Computed values

When the point defect W_Mo in filled beta-Mn-type Mo3Pt2N (1 in every 12 substituted) is calculated with SG4, the calculated ε(lowest unoccupied) − ε(highest occupied) is 0.000 eV. When the point defect Au_Pd in Ta3Pd2 [I4/mmm] (with 10% gold) is calculated with DFT (PBEsol), the density of states N(E) averaged over approximately E_F ± 0.4 eV is 0.715 states/eV per atom. We ran r²SCAN+rVV10 on Sc substituting for Fe (next to 8 Fe) in D03 Fe3Ga [Fm-3m] (1 in 24) and found that its density of states N(E) averaged over approximately E_F ± 0.4 eV is 0.752 states/eV per atom, its spin polarization near the Fermi level is -55.01 %, its cell spin magnetic moment is 57.79 μ_B and its largest atomic spin magnetic moment is 2.796 μ_B. When the point defect Rb_Ba (10-fold site) in Ba4B2N4O [Cmce] (1 in every 16 substituted) is calculated with hybrid DFT (HSE06), the calculated width of the largest electronic gap close to E_F is 3.994 eV and the calculated ε(lowest unoccupied) − ε(highest occupied) is 0.000 eV.